DFT results

gas-phase reaction PtCl2(CO)2 + H2O2 → Pt(OOH)Cl(CO)2 + HCl / transition-state theory with Eckart tunneling on PW6B95-D3(BJ)//ωB97X-D3(BJ) (remark: the same calculation in ωB97M-V missed its lab check on rates) / log10 of the high-pressure-limit rate constant (cm³ molecule⁻¹ s⁻¹) at 100 °C: -24.9 / log10 of the high-pressure-limit rate constant (cm³ molecule⁻¹ s⁻¹) at 200 °C: -22.8 / log10 of the high-pressure-limit rate constant (cm³ molecule⁻¹ s⁻¹) at 300 °C: -21.3 / log10 of the high-pressure-limit rate constant (cm³ molecule⁻¹ s⁻¹) at 400 °C: -20.3
solid Fe(C7H5Cl2)(C5H5) (C7H5Cl2 has SMILES ClC(Cl)=C[c-]1cccc1), molecular crystal, sp. gr. P21/c, Z(primitive) = 4 / PBE0-D4//rev-vdW-DF2 (remark: the same calculation in rev-vdW-DF2 missed its lab check on differences between like compounds) / vibrationless sublimation energy Δ_subE at 0 K: 96.7 kJ mol⁻¹ / sublimation enthalpy ΔH_sub at 298 K: 91.5 kJ mol⁻¹ / D4 vdW part of the vibrationless sublimation energy: 104.0 kJ mol⁻¹
m-HfO2, Sr replacing Hf complexed with W replacing Hf, charge +1, spin 1/2, about C1 symmetry, nucleus: O with 2 Hf at 2.03 to 2.08 Å, 1 O at 2.07 Å and 1 Sr at 2.37 Å, with the most spin / HSE06 (remark: this charge is never the stable one) / ¹⁷O Fermi contact term: -56.8 MHz / uniaxial hyperfine constant b of the oxygen-17 nucleus (A∥ = a + 2b): -86.7 MHz / ¹⁷O nuclear quadrupole coupling e²Qq/h: -8.40 MHz / asymmetry parameter η: 0.29 / atomic spin population (Voronoi partitioning): 0.529 electrons / PAW-sphere s spin population of the atom: 0.011 electrons
non-crystalline In–Ga–Zn oxide with [In]:[Ga]:[Zn] = 1:1:4, O atom (bonded to 1 In and 2 Ga; 3.86 Å from the defect) at interstitial H (charge +1; as a hydroxyl; nearest metals Zn at 2.3 Å, Ga at 2.4 Å, Zn at 2.5 Å, Ga at 2.6 Å and Zn at 3.1 Å) / HSE06 on r2SCAN geometries (remark: such values missed their lab check; a learned potential made the glass; includes a lasting rearrangement of the glass) / ¹⁷O QCC (C_Q): 4.82 MHz
non-crystalline In–Ga–Zn oxide with [In]:[Ga]:[Zn] = 2:1:3, O atom (bonded to 4 Zn; 3.04 Å from the defect) at interstitial H (charge -1; as a hydroxyl; nearest metals Zn at 2.3 Å, Zn at 2.3 Å, Zn at 2.5 Å, Zn at 2.6 Å and Zn at 2.8 Å) / HSE06 on r2SCAN geometries (remark: such values missed their lab check; a learned potential made the glass; metals trap two of the electrons, and in HSE06 such forms are almost never as stable as charge +1; includes a lasting rearrangement of the glass) / ¹⁷O QCC (C_Q): 3.04 MHz
Ru [P63/mmc], solute Mn on the (0001) surface, unreconstructed, with the A step (close-packed, with a square microfacet), on the vicinal (01-19) surface with terraces 10.5 Å wide on average, between A and B steps in turn, one Mn per 8.1 Å of step, with Mn as an adatom on the terrace, in an hcp hollow / PBEsol / perpendicular distance d_⊥ above the bulk-terminated terrace: 1.83 angstrom / shortest Mn-Ru interatomic distance: 2.46 angstrom
α-quartz SiO2, interstitial B, net magnetization 1 μB (q = 0), 0 μB (q = -1), metastable geometry for q = 0 / r2SCAN (remark: one charge is never the lowest (negative U)) / mass-weighted structural difference ΔQ = (Σ m_i ΔR_i²)^½ between charge states 0 and -1: 7.08 amu^½ Å / largest single-atom relaxation between charge states 0 and -1: 1.28 angstrom
rhombohedral YOF [R-3m, No. 166], Pt replacing Y / r2SCAN with HSE06 band edges (remark: spin-orbit coupling matters here, and is left out; less sure for a partly filled d or f shell; the carriers may be the host's own; a charge may not be stable; the host's gap may be too narrow) / ε(+3/+2) − E_v: 0.57 eV / E_c − ε(+3/+2): 6.07 eV